First-principles data

Compound; Symmetry; Case; Functional; Remark; Result
Al2B3N5; R3m; -; PBEsol; -; "lowest optical phonon frequency at Γ (imaginary shown as negative) 136.9 cm-1; lattice thermal conductivity (κ_xx + κ_yy + κ_zz)/3 at 300 K 82.55 W/(m·K); lattice thermal conductivity perpendicular to the c axis at 300 K 102.1 W/(m·K); average lattice thermal conductivity of the isotopically pure crystal at 300 K 85.95 W/(m·K)"
WMo3N4; P-6m2; +1.6% uniaxial strain along [11-20]; PET-OMat-S (machine-learned potential); -; atomic volume 10.3 Å^3/atom
Bi2Mn2Sr; I4/mmm; at 0.5 GPa; PBEsol+SOC; -; calculated electronic band gap 0.00 eV
Li2PbGeS3Se; Cm; +1% biaxial strain in the (010) plane; HISS; -; calculated electronic band gap 3.04 eV
CdCa4SrTe6; C2/m; -; PBEsol; -; calculated electronic band gap 1.39 eV
CuNiAgTa; I-4m2; -; r2SCAN; -; "density of states within about 0.2 eV of the Fermi energy 0.922 states/eV per atom; Fermi velocity averaged over the Fermi surface 2.062 10⁵ m/s; orientationally averaged unscreened plasma frequency 3.146 eV; unscreened plasma energy in the basal plane 3.395 eV; Drude plasma frequency for light polarized along c 2.575 eV; direction-averaged ρλ 14.33 10⁻¹⁶ Ω m²"
NiCo3; Pm-3m; at 1.5 GPa; HSE06; -; atomic volume 11.0 Å^3/atom
MoTiW2Te8; P-6m2; -; HSE06; doubtful: it includes the strain energy of another functional's geometry; formation energy per atom -0.31 eV per atom
Ir2FeCr5N2; I4/mmm; -; PBEsol; -; "transverse elastic wave velocity in the polycrystal 4.066 km s⁻¹; θ_D from elastic constants 609.2 K"
Ni3ZnC; Pm-3m; +1.6% biaxial strain in the (001) plane, other dimensions held; HSE06; without LO-TO splitting; highest-frequency Γ mode without LO–TO splitting 551 cm-1
AlB4N5; I-4m2; -; PET-OMAD-S (machine-learned potential); -; bulk modulus B_0 316 GPa
AuHf5; Cmmm; -; HSE06; -; formation energy per atom -0.08 eV per atom